First-principles data

r2SCAN+rVV10 gives Ba4 Bi3 K1 O1 in I4/mcm a Bi 6p orbital occupancy per atom of 4.5, an occupied Bi 6p band center relative to the valence band maximum of -1.02 eV, an O 2p orbital occupancy per atom of 5.3 and an occupied O 2p band center relative to the valence band maximum of -2.84 eV.
r²SCAN gives La2Pd4Ge3Sb in P-4m2 a La 5d orbital occupancy per atom of 2.1, an occupied La 5d band centre relative to E_F of -2.47 eV, a La 4f orbital occupancy per atom of 0.2, an occupied La 4f band centre relative to E_F of -1.95 eV, a Pd 4d orbital occupancy per atom of 9.2 and an occupied Pd 4d band centre relative to E_F of -3.55 eV.
r2SCAN+rVV10 gives Cl7 O1 S1 Ta1 in Pnma a Ta 5d orbital occupancy per atom of 2.8, an occupied Ta 5d band center relative to the valence band maximum of -2.92 eV, an O 2p orbital occupancy per atom of 4.7, an occupied O 2p band center relative to the valence band maximum of -4.30 eV, a S 3p orbital occupancy per atom of 2.4 and an occupied S 3p band center relative to the valence band maximum of -5.48 eV.
r²SCAN gives Bi14 O24 S1 in Cm a Bi 6s orbital occupancy per atom of 1.7, an occupied Bi 6s band center relative to the valence band maximum of -7.94 eV, a Bi 6p orbital occupancy per atom of 1.4, an occupied Bi 6p band center relative to the valence band maximum of -3.16 eV, a S 3p orbital occupancy per atom of 1.2 and an occupied S 3p band center relative to the valence band maximum of -6.34 eV.
r²SCAN predicts that SrLaNi2P2 in P-3m1 has a La 5d orbital occupancy per atom of 2.2, a La 4f orbital occupancy per atom of 0.2, an occupied La 4f band centre relative to E_F of -1.81 eV, a Ni 3d orbital occupancy per atom of 8.9, an occupied Ni 3d band centre relative to E_F of -1.70 eV and a P 3p orbital occupancy per atom of 4.2.
r²SCAN predicts that Al1 Ir1 O6 Y1 in P3̄1c has an O 2p orbital occupancy per atom of 4.9 and an occupied O 2p band center relative to the valence band maximum of -3.21 eV.
r2SCAN+rVV10 gives Al1 Ca1 Cs1 Te3 in Cmcm a Cs 5p orbital occupancy per atom of 6.0, an occupied Cs 5p band center relative to the valence band maximum of -8.49 eV, an Al 3p orbital occupancy per atom of 1.9, a Te 5s orbital occupancy per atom of 1.8, an occupied Te 5s band center relative to the valence band maximum of -10.41 eV and a Te 5p orbital occupancy per atom of 4.9.
r²SCAN predicts that Fe1 Ni1 P4 in P2/m has a Fe 3d orbital occupancy per atom of 7.0, an occupied Fe 3d band centre relative to E_F of -2.34 eV, a Ni 3d orbital occupancy per atom of 8.7, an occupied Ni 3d band centre relative to E_F of -3.33 eV, a P 3p orbital occupancy per atom of 3.5 and an occupied P 3p band centre relative to E_F of -4.36 eV.
r2SCAN+U gives Fe1 La3 Li1 O8 Sr1 in Amm2 an O 2p orbital occupancy per atom of 4.9 and an occupied O 2p band center relative to the valence band maximum of -1.93 eV.
r2SCAN+rVV10 gives C5 Cl5 N1 in Pc a C 2p orbital occupancy per atom of 2.3, an occupied C 2p band center relative to the valence band maximum of -5.51 eV, a N 2p orbital occupancy per atom of 3.5, an occupied N 2p band center relative to the valence band maximum of -3.88 eV, a Cl 3p orbital occupancy per atom of 5.0 and an occupied Cl 3p band center relative to the valence band maximum of -3.00 eV.
r2SCAN+U predicts that BiCuIrO6 in Pc has a Bi 6s orbital occupancy per atom of 1.2, an occupied Bi 6s band center relative to the valence band maximum of -9.28 eV, a Bi 6p orbital occupancy per atom of 1.1, an occupied Bi 6p band center relative to the valence band maximum of -5.03 eV, a Cu 3d orbital occupancy per atom of 9.1 and an occupied Cu 3d band center relative to the valence band maximum of -3.82 eV.
r2SCAN+rVV10 predicts that Ac1 S4 Ta1 in I4₁/amd has an Ac 6d orbital occupancy per atom of 1.8, an Ac 5f orbital occupancy per atom of 0.5, an occupied Ac 5f band center relative to the valence band maximum of -2.84 eV, a Ta 5d orbital occupancy per atom of 3.6, a S 3p orbital occupancy per atom of 4.6 and an occupied S 3p band center relative to the valence band maximum of -1.86 eV.